Calculated properties

Q: What does HSE06+SOC give for AsTeSe3 [P21/m]?
A: The undoped Seebeck coefficient (300 K) is 3 μV/K, the undoped Seebeck coefficient (600 K) is 5 μV/K and the undoped Seebeck coefficient (900 K) is 6 μV/K.

Q: What does r2SCAN+SOC give for ZnMoN<sub>2</sub> [No. 194] (remark: The undoped crystal's own electrons and holes change the coefficient by 10 μV/K or more up to 10¹⁹ per cm³ at 600 K and up to 10¹⁹ at 900 K, and the second set's often at heavier doping and lower temperature too. Those values, of which some even have their sign reversed, hang on the gap, and on giving electrons and holes the same relaxation time. r2SCAN usually makes a gap too narrow. HSE06 gives these bands a gap of 0.98 eV)?
A: The undoped Seebeck coefficient (a, 300 K) is -159 μV/K.

Q: What does HSE06+SOC give for AgCu<sub>2</sub>VSe<sub>4</sub> [No. 111]?
A: The undoped Seebeck coefficient (900 K) is 703 μV/K.

Q: What does hybrid DFT (HSE06) give for Ca<sub>3</sub>Ge<sub>2</sub>As<sub>4</sub> [No. 14]?
A: The undoped Seebeck coefficient (second, 900 K) is -36 μV/K and the undoped Seebeck coefficient (third, 600 K) is 507 μV/K.